Computed values

At the DFT (r2SCAN) level, V5Mo2Cr2 (P-1) shows a resistivity times mean free path along worst axis of 10.5 ×10⁻¹⁶ Ω m².
At the r2SCAN+rVV10 level, Cs3TlW2S8 (P-3m1) shows a hole mass (in the ab plane) of 1.3 m_e and a hole mass (along c) of 22 m_e.
At the r2SCAN shifted to the HSE06 gap level, KDyO₂ (R3̄m) shows a refractive index at long wavelengths of 1.81, an electronic permittivity of 3.29, a refractive index at 589 nm of 1.84, a birefringence at long wavelengths of 0.074, a birefringence at 589 nm of 0.079 and a Abbe number of 41.
At the DFT (r2SCAN) level, Sn$_2$Ni (Fm-3m) shows an energy of formation of -0.1 eV/atom.
At the DFT (r2SCAN) level, Zn$_3$Au$_9$La (C2/m) shows a colour CIELAB (L*) of 86, a colour CIELAB (a*) of -2, a colour CIELAB (b*) of 10 and a colour CIELAB (C*) of 10.
According to DFT (r2SCAN), Ga$_8$IrSc$_2$ (P4/mmm) has an electrons per atom (filled shells, Sc 3d) of 2.1, a band centre from the Fermi level (filled shells, Sc 3d) of -2.39 eV, an electrons per atom (filled shells, Ir 5d) of 8.1, a band centre from the Fermi level (filled shells, Ir 5d) of -3.59 eV, an electrons per atom (filled shells, Ga 4s) of 1.1 and a band centre from the Fermi level (filled shells, Ga 4s) of -6.77 eV.
According to DFT (r2SCAN), AgIrCa$_2$ (P4/mmm) has a mean interband ε2 from 800 to 2500 nm of 38.
At the r2SCAN+rVV10 level, ThCoI (P-3m1) shows a nearest neighbours (Co–Co) of 2.31 Å, a nearest neighbours (Co–Th) of 2.95 Å and a nearest neighbours (Th–I) of 3.30 Å.